HSE06 predicts that CaCrF5 (C2/c) has an electronic contribution to the dielectric constant of 2.15, a refractive index n of 1.47, an optical birefringence of 0.029, a below-bandgap Fresnel reflectance of 0.036 and an αel of 6.55 Å³ per formula unit.
HSE06 gives ZnBeS2 (Pna21) an electronic contribution to the dielectric constant of 5.07, a refractive index n of 2.25, an optical birefringence of 0.032, a below-bandgap Fresnel reflectance of 0.148 and an αel of 9.24 Å³ per formula unit.
HSE06 gives MgRhF5 (C2/c) an electronic contribution to the dielectric constant of 2.44, a refractive index n of 1.56, an optical birefringence of 0.149, a below-bandgap Fresnel reflectance of 0.048 and an αel of 6.95 Å³ per formula unit.
r2SCAN gives CaLaGaO4 (Pnma) an electronic contribution to the dielectric constant of 3.49, a phonon contribution to the static permittivity of 8.52, a refractive index n of 1.87, an optical birefringence of 0.020, a below-bandgap Fresnel reflectance of 0.091 and an αel of 11.7 Å³ per formula unit.